First-principles data

crystal; space group; case; method; density of states within about 0.4 eV of the Fermi level [states/eV per atom]
Co₂Ti₃Ge₄; C2/m; -; HSE06; 0.425
TaMoSi₂C₄; P3m1; tungsten at the molybdenum position, 1 in 4; HSEsol; 0.249